Calculated properties

Compound, Symmetry, Case, Method, Remark, Result
B-Nb2O5, C2/c, Pt on Nb's site, DFT (r2SCAN), -, "distance from the Pt atom to its nearest neighbour, O (charge +2) 1.85 Å; displacement of the Pt atom from the lattice site (charge +2) 0.21 Å; distance from the Pt atom to its nearest neighbour, O (charge +1) 1.83 Å; displacement of the Pt atom from the lattice site (charge +1) 0.20 Å; distance from the Pt atom to its nearest neighbour, O (charge 0) 1.90 Å; displacement of the Pt atom from the lattice site (charge 0) 0.21 Å"
amorphous phase of In-Ga-Zn-O with 2:1:3 cation stoichiometry, -, "O atom (bonded to 1 Ga and 3 Zn; 3.50 Å from the defect) at interstitial H (charge -1; as H on metal; nearest metals Zn at 1.6 Å, In at 1.9 Å, Zn at 2.4 Å, Zn at 2.5 Å and Ga at 2.9 Å)", DFT (r2SCAN), such values missed their lab check; a learned potential made the glass; usually not the lowest form at this charge, quadrupole coupling C_Q of ¹⁷O 2.40 MHz; field-gradient asymmetry η 0.62
amorphous In-Zn oxide (In:Zn = 2:1), -, "In atom (neighbours O at 2.06, 2.07, 2.13, 2.17 and 2.30 Å; nearest metal In at 3.19 Å; 2.55 Å from the defect) at interstitial H (charge +1; as a hydroxyl; nearest metals In at 2.6 Å, In at 2.6 Å, In at 2.9 Å, In at 3.4 Å and In at 3.5 Å)", DFT (r2SCAN), "not checked against measurements; a learned potential made the glass; without the cell's charged background, about 0.2 eV higher per unit of positive charge; with the core hole its sign may differ", initial-state In 1s binding-energy shift (relative to its element's mean in the defect-free film) -0.14 eV; initial-state In 1s binding-energy shift (relative to the same atom without the defect) 0.38 eV
amorphous GeO2, -, "reaction Ge-O + NH3 → Ge-NH2 + H-O of one molecule with one Ge-O bond, mean over 3 typical bonds", PBE0-D3(BJ) on r2SCAN+rVV10 geometries, the same calculation in r2SCAN+rVV10 missed its lab check on reaction energies; a learned potential made the glass; at some sites the attacked bond doesn't fully break; at some sites it includes a lasting rearrangement of the glass, "reaction energy (from the free gas and the empty glass, negative if favourable) 0.28 eV"